Calculated properties

## CuGd2O14S2Te2 in P-1, neutral oxygen vacancy (site 7 of 7), 42-atom simulation cell
r²SCAN results
total spin moment m_s of the cell: 30 μ_B
largest on-site spin moment: 6.940 μ_B

## Pb4Sn4Se2Te5S in C2/m
r²SCAN results
average distance from Te to its 6 nearest neighbors: 3.203 Å
average distance from S to its 6 nearest neighbors: 3.040 Å

## Ba2Bi5Ge in I4mm
LDA results
near-Fermi-level density of states (DOS, window half-width ≈ 0.4 eV): 0.502 states/eV per atom

## FrRbSb3 in Fmmm, tin replacing antimony (site 1 of 2), 1 out of 18
PBEsol results
remark: doubtful: it relaxed to a cell whose proportions differ from the given one's by over 8%
total spin moment m_s of the cell: 0.515 μ_B
largest on-site spin moment: 0.061 μ_B

## AlTi5Zn2 in I4/mmm, (100) face, 5.9 Å slab
r²SCAN results
near-Fermi-level density of states (DOS, window half-width ≈ 0.2 eV): 1.318 states/eV per atom

## Se4TiZr in P2/m, nitrogen replacing selenium (next to 2 Ti and 1 Zr), 1 out of 16
HSE06+D3(BJ) results
ΔE_sub: 1.05 eV

## SrMgCu2Zn2 in P-3m1, (11-20) surface, 6.4 Å film
HSE06 results
remark: doubtful
near-Fermi-level density of states (DOS, window half-width ≈ 0.2 eV): 0.411 states/eV per atom

## Al4NiPtRu2 in P4mm, (110) face, 10.6 Å slab
MGGAC results
work function Φ: 4.91 eV

## La2MgY in P4mm
SevenNet-0 (machine-learned potential) results
Voigt–Reuss–Hill shear modulus: 4.37 GPa
Hill-averaged Young's modulus: 12.53 GPa
single-crystal elastic constant C11: 34.76 GPa
single-crystal elastic constant C12: 29.58 GPa
single-crystal elastic constant C13: 29.84 GPa
single-crystal elastic constant C33: 35.46 GPa

## Al4As3P in Pmn2_1, zinc replacing aluminum (site 3 of 4), 1 out of 16
r²SCAN results
ΔE_sub: 1.62 eV

## BiNbSi in P4/nmm
PBEsol results
near-Fermi-level density of states (DOS, window half-width ≈ 0.4 eV): 0.312 states/eV per atom

## Ge5Si7 in P2, neutral germanium vacancy (site 2 of 3), 48-atom simulation cell
r²SCAN results
mean outward relaxation of the nearest neighbours around the defect: -0.195 Å
greatest distance moved by any host atom: 0.273 Å

## CuNiSb2 in P-3m1, (11-20) face, 8.1 Å slab
MACE-MPA-0 (machine-learned potential) results
specific surface energy: 0.70 J/m2

## Al4BaZn3 in P4/mmm, germanium replacing aluminum, 1 out of 16
rMS-RPBEl results
remark: doubtful: it includes the strain energy of another functional's geometry
ΔE_sub: -0.07 eV

## CHf2N2Nb in I4mm, (110) face, 6.7 Å slab
PBEsol results
work function Φ: 2.84 eV

## β-diarsenic tritelluride, silicon replacing tellurium (3-fold site), 1 out of 21
rVV10 results
ΔE_sub: 1.14 eV